Computed values

Compound; Symmetry; Theory; Formation energy per atom [eV per atom]
monoclinic KInS₂; #5; r2SCAN; -1.07